{"formula": "amorphous SiO2 with 4.1 OH per nm²", "case": "C atom (in a molecule with no bond to the surface; bonded to 3 H and C; one of 2 alike) of intact adsorbed iPrOH, coverage 0.69 per nm²", "xc": "r2SCAN ΔSCF on r2SCAN+rVV10 geometries", "remark": "its lab check passed, but had no case like this; one small patch, and a learned potential made the glass; the surface is metastable, as it has a lower form", "C 1s XPS binding energy referred to the vacuum level of the surface before adsorption and calibrated to a single measured peak [eV]": 290.12}
{"formula": "clean Ru(0001) surface", "case": "C atom (bonded to 3 H and C; one of 3 alike) of intact adsorbed GaEt3, surface coverage 0.99 nm⁻²", "xc": "RPBE ΔSCF on r2SCAN+rVV10 geometries", "remark": "its lab check passed, but had no case like this; at best metastable, as a reacted form is lower", "C 1s BE (vs. E_F, one-point calibration to experiment) [eV]": 284.45}
{"formula": "surface-hydroxylated m-HfO2(001) (7.6 OH_br/nm²)", "case": "C atom (in C5H7O2; bonded to O and 2 C; one of 2 alike) of reacted acetylacetone (enol) (split into C5H7O2 (on Hf) and H (on O)), surface coverage 0.95 nm⁻²", "xc": "HSE06 ΔSCF on r2SCAN+rVV10 geometries", "remark": "its lab check passed, but had no case like this; other products may be lower", "C 1s XPS binding energy referred to the vacuum level of the surface before adsorption and calibrated to a single measured peak [eV]": 292.09}